Simulation summary

According to PBEsol, Mg₃HgO₄ in P6̄m2, No. 187 has a formation energy of -1.97 eV per atom. At the LDA level, Ca2Os2Si2C in C2/m (remark: doubtful: it includes the strain energy of another functional's geometry) shows a formation energy of -0.51 eV per atom.